Calculated properties

According to r2SCAN with semicore states, an In atom (bonded to 4 O at 2.05 to 2.20 Å) in amorphous In-Ga-Zn oxide (In:Ga:Zn = 2:2:1) (defect-free, quenched sample 7) (remark: such values missed their lab check, which had only other elements; a learned potential made the glass) has a quadrupole coupling C_Q of ¹¹⁵In of 324 MHz. At the r2SCAN ΔSCF on r2SCAN+rVV10 geometries level, a Ru atom (bonded to 10 C, and to In of the surface) of intact adsorbed RuCp2 on bare a-InGaZnO<sub>4</sub> (coverage 0.86 per nm²) (remark: its lab check passed, but had no case like this; one small patch, and a learned potential made the glass; its calibration, in a metal, may not carry over; a bond of the surface opens; less sure for a transition metal in a compound) shows a core-level Ru 3d5/2 binding energy (from the vacuum level of the adsorbate-free surface, calibrated to one measured line) of 287.42 eV. At the HSE06 on r2SCAN geometries level, an O atom (bonded to 1 In and 2 Ga; to 2 In and 2 Ga without the defect; 3.99 Å from the defect) at interstitial H (charge +1; as a hydroxyl; nearest metals Ga at 2.5 Å, Ga at 2.7 Å, In at 2.7 Å, In at 2.7 Å and Ga at 2.8 Å) in amorphous In-Ga-O with In:Ga = 1:1 (remark: such values missed their lab check; a learned potential made the glass) shows a quadrupole coupling C_Q of ¹⁷O of 5.40 MHz. According to r²SCAN, InP (F-43m) with Te on 3.12% of the P sites (6.1×10²⁰ cm⁻³) (periodic array of neutral dopants, at the undoped r2SCAN+rVV10 lattice, no spin-orbit coupling) (remark: not checked against measurements; the sampled k-points may miss some valleys) has a Fermi level above the conduction band edge of 0.911 eV. At the ωB97X-D3(BJ) level, gaseous RuH2Cl2 (name: dichlorodihydridoruthenium) shows a zero-point energy of 0.468 eV, a lowest harmonic wavenumber of 100 cm-1 and a highest harmonic wavenumber of 2327 cm-1. According to RPBE, a threefold-coordinated Si atom with one dangling bond and three Si neighbours, near the interface between HfSiO<sub>4</sub> and Si(001) (0.6 Å into the Si from interface 1, the upper (001) face of Si against HfSiO4, total charge 0, reaction: Si• + H2 → Si-H + H) (remark: one path at one site in one model; the released atom ends up bonded, not free; the same calculation in HSE06 missed its lab check) has a forward barrier of 1.12 eV. At the HSE06 on r2SCAN geometries level, an O atom (bonded to 3 In and 1 Zn; 3.74 Å from the defect) at an O vacancy holding two H (charge 0; as two H on metals; the missing O was bonded to 1 In and 3 Zn; nearest metals Zn at 1.9 Å, Zn at 1.9 Å, In at 2.1 Å, Zn at 2.2 Å and In at 3.6 Å) in amorphous mixed oxide of indium, gallium and zinc in the atomic proportions 5:1:6 (remark: such values missed their lab check; a learned potential made the glass; the sign means little, as η is near 1) shows a quadrupole coupling C_Q of ¹⁷O of -1.77 MHz. At the scalar-relativistic Hartree-Fock level, an isolated system of one neutral cobalt atom and one neutral platinum atom (lowest electronic state found, relative to the separate atoms) (remark: not checked against measurements) shows an interaction energy (0.35 Å apart) of 7511.6 eV, an interaction energy (0.4 Å apart) of 5080.8 eV, an interaction energy (0.45 Å apart) of 3561.6 eV, an interaction energy (0.5 Å apart) of 2564.5 eV, an interaction energy (0.6 Å apart) of 1372.8 eV and an interaction energy (0.7 Å apart) of 745.5 eV. According to scalar-relativistic r2SCAN, an isolated system of one neutral arsenic atom and one neutral krypton atom (lowest electronic state found, classical scattering by the repulsive part of the potential, As striking Kr at rest, by laboratory energy) (remark: not checked against measurements) has a nuclear stopping cross section (at 189 eV) of 420 eV Å², a nuclear stopping cross section (at 568 eV) of 753 eV Å², a nuclear stopping cross section (at 1894 eV) of 1350 eV Å² and a nuclear stopping cross section (at 5682 eV) of 2120 eV Å². According to RPBE, Mn on Fe's site at the 1/2⟨111⟩ screw dislocation in Fe (Im-3m) (Burgers vector 1/2⟨111⟩, line along ⟨111⟩, one defect per 7.4 Å of line) has a distance from Mn to its nearest atom (at the core) of 2.46 Å, a Löwdin charge of Mn (at the core) of 0.36 e, a distance of its best site from the core's centre of 1.1 Å and an excess Voronoi volume of its best site in the clean core of 4.6 %. According to r²SCAN, fluorite-type CoSi2 (Fm-3m) (remark: not checked against measurements) has a product ρλ of resistivity and mean free path (constant mean free path) of 9.33 ×10⁻¹⁶ Ω m². At the r2SCAN+rVV10 level, an M-phase (P21/c) ZrO<sub>2</sub> (-111) film with 5 layers of metal ions and vacuum on both sides (at +3% biaxial strain, bare) (remark: not checked against measurements) shows an in-plane stress along the cell's 6.96 Å edge (of the equally strained bulk crystal, positive if tensile) of 8.79 GPa, an in-plane stress perpendicular to the cell's 6.96 Å edge (of the equally strained bulk crystal, positive if tensile) of 10.78 GPa, an in-plane shear stress magnitude along the cell's 6.96 Å edge (of the equally strained bulk crystal) of 1.41 GPa, a surface stress along the cell's 6.96 Å edge (positive if tensile) of 4.20 N/m, a surface stress perpendicular to the cell's 6.96 Å edge (positive if tensile) of 2.11 N/m and a magnitude of the shear surface stress along the cell's 6.96 Å edge of 0.08 N/m. According to r2SCAN+rVV10, diffusion of the Al vacancy in bulk Al3Sc (remark: the same calculation in r2SCAN missed its lab check) has a migration barrier of 1.05 eV. At the ωB97M-V//ωB97X-D3(BJ) level, Ru⁻ production from gas-phase RuCl by electron attachment with Cl atom loss (remark: not checked against measurements; unsure, as CCSD(T) disagrees; includes a large, rough spin-orbit shift; an atom's spin-orbit lowering may be too small) shows a thermochemical threshold energy at 0 K of 3.00 eV. According to transition-state theory on r2SCAN+rVV10, the reaction Hf(NMe2)4 → Hf(NMe2)3* + NMe2* (Hf(NMe2)4 = tetrakis(dimethylamido)hafnium) at a full inhibitor layer of (dimethylamino)dimethyl(octyl)silane (bound by SiMe2(nOct)(NMe2) → SiC12H28N* + ½ H2; 1.3 per nm²) on bare Cu(111) (1.48 nm² cell, gas at 10 Pa) (remark: not checked against measurements; an unconfirmed saddle; the inhibitors move aside, over an unknown barrier; the product can fall back, so it assumes a further step that takes 1 s; with estimated vibrations) has a log10 of the net rate per site in s⁻¹, ignoring competing reactions (150 °C) of -23.8, a log10 of the net rate per site in s⁻¹, ignoring competing reactions (250 °C) of -22.8 and a log10 of the net rate per site in s⁻¹, ignoring competing reactions (350 °C) of -22.1. At the scalar-relativistic r2SCAN level, an isolated system of one neutral chromium atom and one neutral molybdenum atom (lowest electronic state found, positive if the Mo end is positive) shows a dipole moment (1.2 Å apart) of -0.46 D, a dipole moment (1.3 Å apart) of -0.22 D, a dipole moment (1.4 Å apart) of -0.10 D, a dipole moment (1.5 Å apart) of 0.01 D, a dipole moment (1.6 Å apart) of 0.04 D and a dipole moment (1.8 Å apart) of -0.03 D. At the r²SCAN level, Al on Ti's site in a stack of amorphous SiO2 between TiN(001) electrodes with 1.7 more O per nm² (in the electrode's outer plane at interface 1, at a site bonded to 5 N, 8.6×10¹³ per cm²) (remark: one site in one model) shows a length of the Al atom's shortest bond, to N of 1.98 Å and a Bader charge of the Al atom of 2.51 e. At the TASK on r2SCAN geometries level, Al-doped 4H-SiC (P6₃mc, 1.3×10²¹ cm⁻³, 2.78% of Si sites substituted) (periodic array of neutral dopants, site beside 4 C (hexagonal), at the undoped r2SCAN lattice, site symmetry 3m, no spin-orbit coupling) (remark: not checked against measurements) shows a theoretical band gap of the undoped host of 2.955 eV. At the HSE06+rVV10 on r2SCAN+rVV10 geometries level, single Ru atom on freestanding 1H-MoTe<sub>2</sub> monolayer with one Te vacancy in the top Te layer (remark: not checked against measurements; from below, a trap on the path costs more to leave) shows a barrier to pass through the sheet from where it lands (from above) of 3.15 eV and a barrier to pass through the sheet from where it lands (from below) of 0.39 eV. At the r2SCAN+rVV10 level, polar orthorhombic (Pca21) ZrO2 with Mg on 3.12% of the cation sites and compensating vacancies on 1.56% of the O sites ((111) film at +1% biaxial strain, one quasi-random Zr31MgO63 cell, single domain, axis 1 the long one and 3 along the polarization as counted from fluorite) (remark: not checked against measurements) shows an elastic constant C44 of 77 GPa, an elastic constant C55 of 71 GPa and an elastic constant C66 of 107 GPa. At the HSE06 ΔSCF on r2SCAN geometries level, an O atom (neighbours Ga at 1.85 Å (which has 4 O), Ga at 1.87 Å (4 O), Zn at 1.99 Å (3 O); 2.55 Å from the defect) at an O vacancy (charge 0; the missing O was bonded to 1 In, 2 Ga and 1 Zn; nearest metals In at 1.4 Å, Ga at 1.8 Å, Zn at 2.5 Å, Ga at 2.5 Å and Ga at 3.5 Å) in amorphous mixed oxide of indium, gallium and zinc in the atomic proportions 1:2:1 (remark: not checked against measurements; a learned potential made the glass) shows a core-level O 1s binding-energy shift (relative to its element's mean in the defect-free film) of 0.39 eV. According to PBEsol + non-self-consistent spin-orbit coupling on rescaled r2SCAN geometries, a free-standing 4.12 nm thick (0001) film of WC (P-6m2) (29 atomic layers, both faces W-terminated, 300 K, current along [11-20]) (remark: not checked against measurements) has a ballistic conductance per width of 17.5 G₀/nm, a ballistic conductance per cross-sectional area of 0.331 ×10¹⁵ S/m², a ratio to the bulk's ballistic conductance per area of 1.11 and a ratio to the bulk's conductivity (at the same constant relaxation time) of 1.06. At the transition-state theory on optB88-vdW//r2SCAN+rVV10 level, the reaction Ti(NMe2)4 → C8H23N4Ti* + H* (by C-H scission; Ti(NMe2)4 = tetrakis(dimethylamido)titanium) at a full inhibitor layer of acetylacetone (enol) (bound by Hacac → C5H7O2* + ½ H2; 2.5 per nm²) on clean Ru(0001) surface (1.57 nm² cell, gas at 10 Pa) (remark: not checked against measurements; the inhibitors move aside, over an unknown barrier; with estimated vibrations) shows a log10 of the rate constant of the reaction from the adsorbed state in s⁻¹ (250 °C) of -5.7. According to HSE06 ΔSCF, a Hf atom (bonded to 6 O at 2.06 to 2.29 Å; 0.0 Å from the defect's centre; 2.0 Å into the amorphous HfO2 from the interface) at a regular Hf atom (as a self-trapping site) (charge -1; spin moment 1 μB; 2.0 Å into the amorphous HfO2 from the interface) in a stack of a-HfO<sub>2</sub>/a-SiO<sub>2</sub> stack (remark: atoms' shifts narrowly missed their lab check; one small model of the interface; the mean of any spin-split line; includes a wider rearrangement of the stack; the frozen core made Hf's shifts 21% too large in test molecules) has a core-level Hf 4f binding-energy shift (relative to the mean line inside the amorphous HfO2 without the defect) of -1.08 eV.